First-principles data

PBE0-D3(BJ)//ωB97X-D3(BJ) run on the gas-phase dissociative electron attachment e⁻ + YPhCl2 → YPhCl + Cl⁻ (remark: not checked against measurements) finished: 0 K thermochemical threshold energy = 1.77 eV
rev-vdW-DF2 run on CO2 at Al-terminated ZrAl3(110) (D0₂₃ phase) (remark: this method missed its lab check on binding energies) finished: adsorption Gibbs free energy ΔG_ads(T, p) at T = 200 °C and p = 10 Pa, harmonic approximation = 0.15 eV, adsorption Gibbs free energy ΔG_ads(T, p) at T = 300 °C and p = 10 Pa, harmonic approximation = 0.39 eV, adsorption Gibbs free energy ΔG_ads(T, p) at T = 400 °C and p = 10 Pa, harmonic approximation = 0.64 eV